compound	symmetry	functional	remark	electron effective mass [m0]
In2Ga2AlN5	Imm2	r2SCAN	-	0.14
LiMgTeI	P3m1	r2SCAN	-	0.22
RbGeH3	P21/m, No. 11	HISS	-	0.62
KRbNaBiF6	F-43m	PBEsol+D3(BJ)-ATM	-	1.21
Cd2Mg2Se3S	P1, No. 1	PBEsol+D3(BJ)	-	0.13
Ag2Na2Br3I	P4/mmm, No. 123	HSE06	-	0.25
Na6OS2	P-3m1	HSE06	-	0.29
HgPAs	R3m, No. 160	TASK	-	0.23
SiAsS	P-1, No. 2	LDA	doubtful: it relaxed to a cell whose proportions differ from the given one's by over 8%	0.40
GaBiTe3	Cmc21, No. 36	rVV10	-	0.27
Li2H4O2BrI	Pmm2	LDA	-	0.36
Ba2Ga2TaNbO10	P-1	HLE16	-	1.28
Ga2CaS2Se2	Cccm, No. 66	optB88-vdW	-	0.45
Sc2Ag2CdMgTe6	P1, No. 1	r2SCAN	doubtful	0.95
AlGaZnS3O	P1, No. 1	PBEsol	-	0.26
SnAlNaTe4	I-4, No. 82	AM05	-	0.52